Calculated properties

compound  space group  functional  theoretical band gap [eV]
ClF3Sb  Pm  hybrid DFT (HSE06)  4.01
Sc11Mg13  Cmmm  DFT (r2SCAN)  0.00